{"compound": "TiO2(101) (I4_1/amd)/SnWO4(010) interface", "method": "r2SCAN+rVV10 with HSE06 band edges", "ΔE_v (TiO2 relative to SnWO4) [eV]": -2.98, "ΔE_c (TiO2 relative to SnWO4) [eV]": -1.17}
{"compound": "Y3TaO7(110)/cubic GeTe(111) interface", "method": "r2SCAN+rVV10 with HSE06 band edges", "ΔE_v (Y3TaO7 relative to GeTe) [eV]": -3.84, "ΔE_c (Y3TaO7 relative to GeTe) [eV]": 0.94}
{"compound": "SnO(001)/LaAsTe(100) interface", "method": "r2SCAN+rVV10 with HSE06 band edges", "ΔE_v (SnO relative to LaAsTe) [eV]": -0.42, "ΔE_c (SnO relative to LaAsTe) [eV]": -0.63}
{"compound": "PbTe(100)/BaSe3(001) interface", "method": "r2SCAN+rVV10 with HSE06 band edges", "ΔE_v (PbTe relative to BaSe3) [eV]": 1.37}
{"compound": "BiO2(100)/Rb2S3(010) interface", "method": "r2SCAN+rVV10 with HSE06 band edges", "ΔE_v (BiO2 relative to Rb2S3) [eV]": -1.52, "ΔE_c (BiO2 relative to Rb2S3) [eV]": -1.61}
{"compound": "I-42d CdSnAs2(100) on P-4m2 InGaAs2(001) [zincblende (100)], fit 4", "method": "r2SCAN+rVV10 with HSE06 band edges", "remark": "not checked against measurements", "ΔE_v (CdSnAs2 relative to InGaAs2) [eV]": 0.00, "ΔE_c (CdSnAs2 relative to InGaAs2) [eV]": -0.37}
{"compound": "KMnF3(110)/NiFe2O4(100) [spinel (110)] interface", "method": "r2SCAN+rVV10 with HSE06 band edges", "ΔE_v (KMnF3 relative to NiFe2O4) [eV]": -0.35, "ΔE_c (KMnF3 relative to NiFe2O4) [eV]": 2.21}
{"compound": "CaF2(110)/Dy2O3(110) interface", "method": "r2SCAN+rVV10 with HSE06 band edges", "remark": "4f levels left out", "ΔE_v (CaF2 relative to Dy2O3) [eV]": -3.10, "ΔE_c (CaF2 relative to Dy2O3) [eV]": 0.90}
{"compound": "I4/mcm KInTe2(110) on P2/c LuTaO4(11-1)", "method": "r2SCAN+rVV10 with HSE06 band edges", "ΔE_v (KInTe2 relative to LuTaO4) [eV]": 3.82, "ΔE_c (KInTe2 relative to LuTaO4) [eV]": -0.28}
{"compound": "Sr2Si(100)/CaIn2P2(0001) interface", "method": "r2SCAN+rVV10 with HSE06 band edges", "ΔE_v (Sr2Si relative to CaIn2P2) [eV]": -0.52, "ΔE_c (Sr2Si relative to CaIn2P2) [eV]": -0.87}
{"compound": "Pnma GeS(100) on Pbcm PbO(100)", "method": "r2SCAN+rVV10 with HSE06 band edges", "ΔE_v (GeS relative to PbO) [eV]": 0.50, "ΔE_c (GeS relative to PbO) [eV]": -0.72}
{"compound": "NdBO3(011)/PdF4(100) interface", "method": "r2SCAN+rVV10 with HSE06 band edges", "remark": "4f levels left out", "ΔE_v (NdBO3 relative to PdF4) [eV]": 1.00, "ΔE_c (NdBO3 relative to PdF4) [eV]": 4.47}